DFT results

DFT (PBEsol) gives Sn$_2$CSi in P3m1 an enthalpy of formation of 0.5 eV per atom.

SevenNet-l3i5+D3(BJ) (machine-learned potential) gives TiSi$_3$O$_8$ in Immm an enthalpy of formation of -2.8 eV per atom.

DFT (PBEsol) gives ordered PdNiSi$_{0.5}$Ge$_{1.5}$ in Pm an enthalpy of formation of -0.5 eV per atom.

DFT (PBEsol) predicts that Hf2ZrSiO8 in Pmm2 (remark: doubtful: it includes the strain energy of another functional's geometry) has an enthalpy of formation of -3.2 eV per atom.

DFT (LDA) predicts that magnesium cobaltite (MgCo$_2$O$_4$) in Pmmn (remark: doubtful: it includes the strain energy of another functional's geometry) has an enthalpy of formation of -1.7 eV per atom.

DFT (PBE) predicts that ScYLa$_2$O$_6$ in P3m1 has an enthalpy of formation of -3.4 eV per atom.

revTPSS gives InPdAu$_2$ in Pmmm (remark: doubtful: it includes the strain energy of another functional's geometry) an enthalpy of formation of -0.3 eV per atom.

DFT (PBE) gives Ti$_2$BiKO$_6$ in Fm-3m an enthalpy of formation of -2.3 eV per atom.

SevenNet-l3i5 (machine-learned potential) gives HgCd3S3Te in Cm an enthalpy of formation of -0.5 eV per atom.

DFT (PBEsol) gives TiHf2NbS8 in Cmm2 an enthalpy of formation of -1.3 eV per atom.

DFT (r2SCAN) gives Zn$_2$RbBO$_3$H$_2$ in R32 an enthalpy of formation of -1.5 eV per atom.

LAK gives antiperovskite ZnMn$_3$C in Pm-3m (FM state) (remark: doubtful: it includes the strain energy of another functional's geometry) an enthalpy of formation of 0.0 eV per atom.

DFT (PBEsol) gives Cu$_5$Pt in P-3m1 an enthalpy of formation of 0.0 eV per atom.

DFT (r2SCAN) predicts that 6H-ZnS in P63mc (started as P63mc (form 1)) has an enthalpy of formation of -1.0 eV per atom. Experiment gives ZnS (phase not stated) a formation enthalpy of -200.8 kJ/mol (298 K).

DFT (PBEsol) predicts that InSc$_2$YN$_4$ in P4/mmm has an enthalpy of formation of -1.4 eV per atom.

DFT (r2SCAN) predicts that A15 Ta$_3$Ge has an enthalpy of formation of -0.2 eV per atom.